crystal  space group  functional  average electron effective mass [m0]
KCuNiF6  Ima2  r2SCAN+U  4.80
YbBr2  Pbcn  r2SCAN+rVV10  0.31
Rb2Pb4O7  P-1  r2SCAN meta-GGA  0.87
C12H21F2NO3S  P21  r2SCAN+rVV10  20.00
C12H17ClN3O6  Fdd2  r2SCAN+rVV10  8.30
NiMn(SeO4)2  P-3m1  r2SCAN+U  0.45
C13H12N2O2  P-1  r2SCAN+rVV10  17.00
LiBa2Fe2N3  C2/c  r2SCAN meta-GGA  2.40
NiSeO4  C2/c  r2SCAN+U  6.20
Al2VS4  C2/m  r2SCAN meta-GGA  0.92
olivine NaYbGeO4  -  r2SCAN meta-GGA  36.00
RbH3  R3m  r2SCAN meta-GGA  1.10
Sr3CdBr8  C222  r2SCAN+rVV10  0.69
Tl2Mn2TiSe4  C2/m  r2SCAN meta-GGA  1.90
Tl2Co3Br8  C2/m  r2SCAN+U+rVV10  41.00
Cs2NiSF6  I4/mmm  r2SCAN+U  3.80